First-principles data

Q: What does r2SCAN give for tetragonal Al₂NbNi in I4̄m2 (+4.5% [110]/[001] shear strain)?
A: The density of states within about 0.2 eV of the Fermi level is 0.806 states/eV per atom, the mean Fermi velocity is 3.083 10⁵ m/s, the energy relative to the unstrained cell is 4.435 meV/atom and the shear stress is 2.241 GPa.

Task: estimate the WC result for trigonal Ge₂PbSi in P3m1 (cell parameters taken from SnSiGe₂).
Answer: density of states within about 0.2 eV of the Fermi level 0.132 states/eV per atom

Task: estimate the PBEsol result for TiHfCO in R3m.
Answer: density of states within about 0.2 eV of the Fermi level 0.349 states/eV per atom, mean Fermi velocity 5.442 10⁵ m/s, Drude plasma energy (mean over directions) 5.546 eV, Drude plasma energy (in the basal plane) 6.317 eV, Drude plasma energy (along c) 3.531 eV and resistivity times mean free path, ρλ (mean over directions) 10.76 10⁻¹⁶ Ω m²

Task: estimate the PBE result for orthorhombic NiPtSi₂ in Pmn2₁ (pressure: 12 GPa).
Answer: density of states within about 0.2 eV of the Fermi level 0.275 states/eV per atom

Task: estimate the LDA result for trigonal ordered InP₀.₂₅Sb₀.₇₅ in P3m1 ((0001)-plane biaxial strain: -1.6%).
Answer: density of states within about 0.2 eV of the Fermi level 0.058 states/eV per atom

Q: What does rev-vdW-DF2 give for ZrSnTe4 in P3m1?
A: The density of states within about 0.2 eV of the Fermi level is 0.425 states/eV per atom.

Task: estimate the LDA result for AgAuCu2Sn4 in P3m1 (on the lattice of CoAuCu2Sn4).
Answer: density of states within about 0.2 eV of the Fermi level 0.344 states/eV per atom

Q: What does PBEsol give for monoclinic HfSe₄V in P2/m ((100)-plane biaxial strain: +0.75%) (remark: doubtful: the average over energy may be far from the value at the Fermi level itself, and can even change the other way)?
A: The density of states within about 0.2 eV of the Fermi level is 0.468 states/eV per atom and the spin polarisation near the Fermi level is 73.27 %.

Q: What does LDA (VWN) give for tetragonal La₂MoSbTe₂ in P4̄m2?
A: The density of states within about 0.2 eV of the Fermi level is 1.014 states/eV per atom.

Q: What does rev-vdW-DF2 give for MoVP2Br2 in P-6m2?
A: The density of states within about 0.2 eV of the Fermi level is 0.992 states/eV per atom.

Task: estimate the PBEsol result for fcc scandium.
Answer: density of states within about 0.2 eV of the Fermi level 1.962 states/eV per atom

Task: estimate the PBE result for MnCo7 in P4/mmm.
Answer: density of states within about 0.2 eV of the Fermi level 1.255 states/eV per atom, spin polarisation near the Fermi level -69.69 % and largest spin moment on one atom 3.007 μB